Task: estimate the DFT-r2SCAN result for niobium tin carbide (C2/m, monoclinic).
Answer: zz component of the Nb electric-field-gradient tensor in its principal axis system 1.33 ×10²¹ V/m², asymmetry parameter of the electric field gradient at Nb 0.15, abs(CQ) for Nb 10.3 MHz, frequency of the uppermost Nb NQR line 1.71 MHz, zz component of the Sn electric-field-gradient tensor in its principal axis system -29.1 ×10²¹ V/m² and asymmetry parameter of the electric field gradient at Sn 0.45